Calculated properties

compound; space group; system; theory; remark; result; experiment
rhombohedral Mg₂SeS; No. 166; -; DFT-HSE06; -; calculated Eg^dir 3.74 eV; -
orthorhombic LaIrO₃; No. 63; -; DFT-r2SCAN; -; net spin moment 0.0 μB per atom; -
orthorhombic AgCd₃; No. 59; -; DFT-r2SCAN; -; "shear elastic modulus 28 GPa; Young modulus 75 GPa"; -
tetragonal ErCo₂Zn₂C; No. 123; -; DFT-r2SCAN; -; atomic volume 13 Å3/atom; -
tetragonal MoTc₄Si₃; No. 140; -; linear response in PBEsol; -; EPC constant λ 1.14; -
cubic Ti₃Sb(211) surface; No. 223; -; DFT-r2SCAN; -; work function Φ 3.7 eV; -
trigonal Ag₂Mg₅Cd₃I₁₂Br₆; No. 150; temperature: 300; PET-OMAD, anharmonic (SCPH), on a structure that the potential relaxed and DFT didn't; -; anharmonicity score at 300 K for classical nuclei from SCPH with an ML potential 0.41; -
tetragonal CaBeSi; No. 129; temperature: 300; Boltzmann equation in PET-MAD, on a structure that the potential relaxed and DFT didn't; -; "coherence fraction κC/κL at 300 K (MLIP, BTE) 2.40 %; proportion of heat-carrying phonon scattering due to 4-phonon interactions at 300 K (Peierls-Boltzmann equation, machine-learning force field) 11.0 %; thermal-conductivity-weighted median phonon mean free path at 300 K from the BTE with a machine-learning interatomic potential 26.5 nm; lattice thermal conductivity along the a axis at 300 K from the Boltzmann transport equation with a machine learning interatomic potential 9.23 W m⁻¹ K⁻¹; lattice thermal conductivity κb at 300 K from BTE calculations with an ML potential 9.23 W m⁻¹ K⁻¹; κL,c(300 K) from MLIP + phonon BTE 4.96 W m⁻¹ K⁻¹"; -
tetragonal TiGeTe(001) surface; No. 129; -; r2SCAN+rVV10; -; work function Φ 4.9 eV; -
BaZnOS; P63mc; bands: hse06, direction: fastest, kelvin: 300, field: 100, length: 50; ensemble Monte Carlo (on r2SCAN's valleys corrected by HSE06); -; "electron peak velocity v_peak 1.73 10⁷ cm/s; applied field needed to bring electrons to 90% of their highest drift velocity 170 kV/cm; electric field at peak electron drift velocity 240 kV/cm; electron velocity roll-off from the peak field Ep to 2E_p 29 %; drift velocity of electrons in an electric field of 100 kV/cm 1.08 10⁷ cm/s; mean electron energy ⟨E⟩ (F = 100 kV/cm) 0.063 eV"; -
Na3Li3ZnO4; P63mc; -; DFT-r2SCAN; -; ΔHf -1.6 eV/atom; -
cubic LiWRuRh; No. 216; -; DFT-HSE06; -; crystallographic density Dx 12.31 g cm⁻³; -
triclinic Ca₂Hf₅O₁₂; No. 1; -; r2SCAN with independent particles and HSE06's gap; -; "Vd 48.8; polarization anisotropy of the absorption onset 0.06 eV; independent-particle electronic dielectric constant 3.92; absorption coefficient at 589 nm 0.00 per μm"; -
Li8Cu3AlSi4; P-43m; -; DFT-r2SCAN; -; "crystallographic density Dx 3.14 g cm⁻³; formation energy with respect to competing phases -15 meV atom⁻¹; atomisation energy per atom 3.20 eV/atom; total DOS at the Fermi energy 0.20 per eV per atom"; -
rhombohedral Fe₂CrVO₆; No. 146; -; r2SCAN+U; -; "crystallographic density Dx 5.13 g cm⁻³; formation energy with respect to competing phases 28 meV atom⁻¹"; -
Hf6Po2S; P-3m1; -; DFT-r2SCAN; -; net spin moment 0.0 μB per atom; -
tetragonal Al₂SiSe; No. 122; -; DFT-HSE06; -; calculated Eg^dir 1.97 eV; -
trigonal MgZrIrGa; No. 147; -; DFT-r2SCAN; -; atomic volume 19 Å3/atom; -
orthorhombic Zn₂SbAs; No. 29; temperature: 600, bands: hse06, carriers: holes, doping: 19; r2SCAN's bands fitted to HSE06's (with spin-orbit coupling); -; bandgap of the input band structure (HSE06 with SOC) 0.47 eV; -
Al3B19N16; P-3m1; -; DFT-r2SCAN; -; net spin moment 0.0 μB per atom; -
monoclinic lutetium nickelate; -; -; Boltzmann equation in r2SCAN+U; without scattering by spins; "ratio of maximum to minimum directional lattice thermal conductivity at 300 K from the Boltzmann transport equation with r2SCAN+U 1.17; lattice thermal conductivity along the least conductive direction at 300 K (BTE, r2SCAN+U) 5.83 W m⁻¹ K⁻¹; mean phonon thermal conductivity κph at 300 K calculated using r2SCAN with a Hubbard U correction 6.28 W m⁻¹ K⁻¹"; -
trigonal GaAl₂As₃; No. 156; -; DFT-r2SCAN; -; net spin moment 0.0 μB per atom; -
triclinic Rb₂KBa₂W₂O₈(AsO₄); No. 2; -; DFT-r2SCAN; -; "optical dielectric constant 2.56; lowest optical phonon frequency ω_opt(Γ) 26 cm^-1; highest Γ-point phonon frequency including LO–TO splitting 950 cm^-1"; -
SbO2; P42/mnm; -; DFT-r2SCAN; -; ΔHf -1.2 eV/atom; Sb2O4 (cervantite, Pna21): formation enthalpy = -907.5 kJ/mol, or -1.568 eV/atom (298.15 K)
cubic Bi₂OF₃; No. 224; -; G₀W₀@r2SCAN; -; "G0W0/r2SCAN relative band narrowing at EF -1 %; G0W0 occupied bandwidth (r2SCAN starting point) 1.10 eV; Fermi-level renormalisation factor Z from single-shot GW on r²SCAN 0.64"; -
cubic TiW₂Tc; No. 216; -; DFT-r2SCAN; -; atomic volume 15 Å3/atom; -
cubic Mg₄Pd₃Cu(310) surface; No. 229; -; DFT-r2SCAN; -; surface energy per unit area 1.4 J m-2; -
tetragonal ZnGeSe₃; No. 122; -; r2SCAN+rVV10; -; atomic volume 24 Å3/atom; -
tetragonal LiTiWO₄; No. 91; -; r2SCAN+U; -; "maximum atomic magnetic moment μ_max 1.38 μ_B; Js 0.00 T"; -
Sc2TcCu; Fm-3m; compare: elements; RPBE; -; "V_RPBE 17.52 Å3/atom; RPBE formation energy -0.223 eV/atom"; -
tetragonal Cs₂CdCoO₄; No. 82; -; r2SCAN+U; -; "shear elastic modulus 15 GPa; Young modulus 41 GPa"; -
trigonal CeThON₂; No. 156; temperature: 300; DFT-r2SCAN; -; "max. principal κL (300 K, BTE, r2SCAN) 5.19 W m⁻¹ K⁻¹; isotope-pure κph at T = 300 K, averaged over directions (BTE, r2SCAN) 4.87 W m⁻¹ K⁻¹; 4-phonon to total scattering rate ratio for heat-carrying modes (phonon BTE, r2SCAN, 300 K) 10.0 %; Λ50 at 300 K (phonon BTE, r2SCAN) 22.6 nm; aa component of the lattice thermal conductivity tensor at 300 K (BTE with r2SCAN force constants) 5.19 W m⁻¹ K⁻¹; b-axis κl at T = 300 K obtained by solving the BTE with the r²SCAN functional 5.19 W m⁻¹ K⁻¹"; -